monoclinic K₂Pb₂US₆ (C2/m) was studied in r2SCAN+SOC, where its spin-splitting energy ΔE (VB) equals 0.00 meV, its coefficient α of the SOC-induced valence-band spin splitting equals 0.00 eV Å, its spin splitting Δ_CB equals 0.00 meV and its conduction-band spin-splitting coefficient α equals 0.00 eV Å.